DFT results

[PBEsol ΔSCF on r2SCAN+rVV10 geometries] bare (10-10) face of AlN, surface Al atom (bonded to 3 N, and to N of the adsorbate; 0.1 Å below the adsorbate-free surface's top heavy atom) beside intact adsorbed N2, coverage 1.08 × 10¹⁴ cm⁻² (remark: its lab check passed, but had no case like this; its calibration, in a metal, may not carry over): core-level Al 2p3/2 binding energy (from the vacuum level of the adsorbate-free surface, calibrated to one measured line) = 78.29 eV
[HSE06 ΔSCF on r2SCAN+rVV10 geometries] am-Al2O3 with a surface F concentration of 7.2 at./nm², surface Al atom (bonded to 2 F and 3 O; 1.6 Å below the adsorbate-free surface's top heavy atom; one of 2 alike) beside reacted BCl3 (split into BCl2 (on O) and Cl (on Al)), coverage 0.90 × 10¹⁴ cm⁻² (remark: its lab check passed, but had no case like this; one small patch, and a learned potential made the glass; the surface is metastable, as it has a lower form; its calibration, in a metal, may not carry over; other products may be lower): core-level Al 2p3/2 binding energy (from the vacuum level of the adsorbate-free surface, calibrated to one measured line) = 81.98 eV
[PBEsol ΔSCF on r2SCAN+rVV10 geometries] bare (110) face of NiAl, surface Al atom (bonded to 6 Ni and 2 Al, and to N of the adsorbate; 0.3 Å above the adsorbate-free surface's top heavy atom; one of 2 alike) beside intact adsorbed Al(NMe2)3, coverage 1.08 × 10¹⁴ cm⁻² (remark: its lab check passed, but had no case like this; its calibration, in a metal, may not carry over): core-level Al 2p3/2 binding energy (from the Fermi level, calibrated to one measured line) = 72.73 eV
[r2SCAN ΔSCF on r2SCAN+rVV10 geometries] bare (110) face of RuAl, surface Al atom (bonded to 6 Ru and 2 Al, and to O of the adsorbate; level with the adsorbate-free surface's top heavy atom; one of 3 alike) beside reacted O3 (split into 3 × O (on Al and Ru)), coverage 1.00 × 10¹⁴ cm⁻² (remark: its lab check passed, but had no case like this; its calibration, in a metal, may not carry over; other products may be lower): core-level Al 2p3/2 binding energy (from the Fermi level, calibrated to one measured line) = 71.91 eV